Computed values

Q: What does PBEsol on r2SCAN+rVV10 geometries give for an unsupported 2-cation-layer Hf$_{0.5}$Zr$_{0.5}$O$_2$ (110) slab cleaved from the tetragonal P42/nmc phase (indexed on a 3.6 × 3.6 × 5.2 Å cell, Hf and Zr in alternate planes, with 2 H2O taken up on each face per 26 Å² cell) (remark: not checked against measurements; sensitive to the arrangement of H)?
A: The magnitude of the difference between its faces' vacuum levels is 0.01 eV.

Task: estimate the r2SCAN+rVV10 result for an unsupported 2-cation-layer ZrO$_2$ (110) slab cleaved from the tetragonal P42/nmc phase (indexed on a 3.6 × 3.6 × 5.2 Å cell, with 2 H2O taken up on each face per 26 Å² cell) (remark: not checked against measurements; sensitive to the arrangement of H).
Answer: magnitude of the difference between its faces' vacuum levels 0.01 eV

Q: What does r2SCAN on r2SCAN+rVV10 geometries give for an unsupported 8-cation-layer HfO$_2$ (100) slab cleaved from the tetragonal P42/nmc phase (indexed on a 3.6 × 3.6 × 5.2 Å cell, with 1 HCl taken up on each face per 37 Å² cell) (remark: not checked against measurements; sensitive to the arrangement of H)?
A: The magnitude of the difference between its faces' vacuum levels is 0.00 eV.

Q: What does r2SCAN+rVV10 give for a freestanding anatase-phase (I41/amd) TiO$_2$ nanosheet with (100) faces and 8 cation layers (2×1 cell, with 7 HF taken up on each face per 72 Å² cell) (remark: not checked against measurements; some molecules are loosely bound and turn easily; sensitive to the arrangement of H)?
A: The magnitude of the difference between its faces' vacuum levels is 0.00 eV and the change in ionisation energy from the bare film (from the bulk band edge, mean of both faces) is 1.06 eV.